First-principles data

Q: What does r²SCAN+rVV10 give for a Cl atom (in Cl3Zr; bonded to Zr, and to Hf of the surface; Cl-Zr 2.53 Å, Cl-surface Hf 2.69 Å) of the adsorbed product of the step O-H* + ZrCl4 → O-ZrCl3* + HCl on hydroxylated monoclinic HfO2 (-111) facet with 2.3 terminal OH and 2.3 μ-OH groups per nm² (coverage 0.76 × 10¹⁴ cm⁻²) (remark: the product may have lower forms)?
A: The vertical offset Δz from the highest non-H atom of the pre-adsorption surface is 1.0 Å.